formula  space group  system  functional  remark  Zn 2p XPS binding energy shift from the pristine host (initial-state approximation, one atom 1.8 Å away from the defect center) [eV]  Ga 2p XPS binding energy shift from the pristine host (initial-state approximation, one atom 3.8 Å away from the defect center) [eV]  Ga 2p XPS binding energy shift from the pristine host (initial-state approximation, one atom 4.1 Å away from the defect center) [eV]  mean initial-state Zn 2p binding energy shift of 2 atoms at 4.8 Å from the defect centre, relative to the pristine crystal [eV]
InGaZnO4  #10  Sn-Zn pair (Sn_In–Zn_Ga), q = 0 defect on the In lattice site with d(In–O) = 2.17–2.23 Å (×6), Ga/Zn row-ordered model  r²SCAN  such values missed their lab check, which had only other elements  -0.26  -0.17  -0.34  -0.29